Calculations on AgFeGa4Se8 [C2] with r²SCAN yield a mean density of states in a window of roughly ±0.4 eV centred on EF of 0.286 states/eV per atom, a near-EF spin polarization of -21.36 % and a highest spin magnetic moment among all atomic sites of 3.576 μB.
With AM05, we obtain for the Cu3Au-type ScPt3 (1 1 1) surface (9.2 Å thick layer) a calculated bandgap energy of 0.0 eV.
Calculations on InGaNSb [R3m] with PET-MAD-S 1.6 (machine-learned potential) yield an atomic volume of 22 Å3/atom.
Calculations on NaLaHf2O6 [Imm2, No. 44] with GGA-PBEsol yield an effective mass of electrons of 1.03 mₑ.
With SCAN, we obtain for the (110) surface of diamond cubic Si [Fd-3m] (7.7 Å film, hydrogen-capped) an ionisation energy of 5.0 eV.
Calculations on LaCuSbO [P4/nmm, No. 129] with GGA-PBE yield an atomic volume of 21 Å3/atom.
Calculations on the α-cristobalite SiO2 (1 0 0) surface [P4_12_12, No. 92] (7.4 Å thick layer) with DFT-LDA yield a mean nearest-neighbour distance of 1.617 Å, a film thickness t from the outermost nuclear positions of 4.542 Å and a shortest interatomic distance d_min of 1.611 Å.
Calculations on the AlSb (1 0 0) surface [I-4m2, No. 119] (10.9 Å thick layer) with rev-vdW-DF2 (remark: doubtful: it includes the strain energy of another functional's geometry) yield a surface energy γ of 0.6 J/m².